Calculated properties

Q: What does DFT-LDA give for cubic In4PN3 in P-43m, no. 215 (remark: doubtful)?
A: The empirically predicted hardness H_V is 5.778 GPa, the polycrystalline P-wave velocity is 5.085 km s⁻¹, the polycrystalline shear wave velocity is 2.464 km s⁻¹ and the Debye temperature from elastic constants is 317.4 K.

Q: What does GGA-PBEsol give for trigonal ZnBeCd4Se2Te4 in P3m1, no. 156?
A: The V/N is 29.0 Å³/atom.

Q: What does PBE+D3(BJ) give for MgH4ZnO4 in P2/m?
A: The enthalpy of formation is -1.49 eV atom⁻¹.

Task: estimate the GGA-PBEsol result for AgCu3O2 in R-3m (remark: doubtful).
Answer: c-axis lattice parameter 9.113 angstrom

Q: What does GGA-PBEsol give for trigonal iron cobalt silicide FeCo2Si6 in P-3m1, no. 164?
A: The calculated energy band gap is 0.00 eV.

Q: What does GGA-PBE give for hexagonal tungsten triselenide in P6/mmm, no. 191?
A: The V/N is 33.0 Å³/atom.

Task: estimate the rigid-ion Morse (force field) result for MnZnO2 in P3m1 (remark: not the ground state).
Answer: elastic tensor component C44 29.73 GPa, Poisson's ratio (Hill) 0.390, polycrystalline P-wave velocity 5.452 km s⁻¹, polycrystalline shear wave velocity 2.313 km s⁻¹ and Debye temperature from elastic constants 333.7 K

Q: What does GGA-PBEsol give for a sheet of PbMnCl2I2 (+2.4% biaxial strain in its plane)?
A: The conduction band minimum below the vacuum level is 4.08 eV.

Task: estimate the DFT-LDA result for hexagonal scandium gallium aluminum oxide Sc2GaAlO6 in P-6m2, no. 187 (pressurized to 16 GPa).
Answer: direction-averaged hole mass m_h (harmonic mean) 1.048 m0

Task: estimate the AM05 result for a 2D sheet of hafnium platinum zirconium telluride HfPtZr2Te8.
Answer: vacuum work function 4.61 eV

Q: What does GFN1-xTB (tight binding) give for tetragonal Ge3C in P-4m2, no. 115?
A: The bulk modulus is 96 GPa.

Q: What does GGA-PBE give for 2H-SiGe?
A: The calculated direct gap E_g,dir is 0.371 eV.

Q: What does PBE+D4 give for rhombohedral In2TeSe in R3m, no. 160 (remark: doubtful: the gap is so narrow that the bands may be crossed or inverted)?
A: The calculated direct gap E_g,dir is 0.062 eV.

Q: What does r2SCAN+rVV10 give for InAlBN3 in P3m1?
A: The frequency of the lowest Γ-point optical mode (negative values denote imaginary frequencies) is 100.4 cm⁻¹.

Task: estimate the PBE+D3(BJ) result for TaSn2S4Se2 in P-3m1.
Answer: enthalpy of formation -0.63 eV atom⁻¹

Q: What does GGA-PBE give for antiperovskite SnCa3O in Pm-3m, no. 221 (-0.75% (001) biaxial strain)?
A: The energy difference ΔE with respect to the unstrained lattice is 0.851 meV/atom and the average in-plane normal stress (+ tensile, − compressive) is -0.861 GPa.